DFT results

A 2D slab of MoS4Sn was studied in DFT (PBE), where its work function Φ equals 5.69 eV.

Within DFT (PBEsol), a 2D slab of Se4SnZr is found to have a work function Φ of 5.84 eV.

Within DFT (PBE), a 2D slab of TaTe4W is found to have a work function Φ of 4.89 eV.

A sheet of BiNbSe4 (-0.75% uniaxial strain in its plane, at right angles to a shortest lattice vector) was studied in DFT-LDA, where its work function Φ equals 5.74 eV.

A 2D slab of MoReTe4 was studied in DFT (PBEsol), where its work function Φ equals 4.43 eV.

A 2D slab of AuInSe2 was studied in HSE06 hybrid DFT (remark: doubtful), where its work function Φ equals 4.24 eV.

Within r2SCAN meta-GGA, a 2D slab of S2Se3SnTeTi2 (remark: doubtful) is found to have a work function Φ of 5.56 eV.

A 2D slab of As2Br2TaV (isotropic in-plane strain of -1%) was studied in DFT (PBEsol) (remark: doubtful), where its work function Φ equals 3.91 eV.

A sheet of Hf2Te3S3 was studied in DFT (PBE) (remark: doubtful), where its work function Φ equals 4.85 eV.

Within DFT-LDA, a sheet of ZrTiSb2Br2 (on the lattice of ZrTiAs2Br2) is found to have a work function Φ of 4.91 eV.

A sheet of SnTiSe4 was studied in DFT (PBEsol), where its work function Φ equals 5.75 eV.

A 2D slab of SSe3SnV (isotropic in-plane strain of -1.6%) was studied in RPBE (remark: doubtful), where its work function Φ equals 5.26 eV.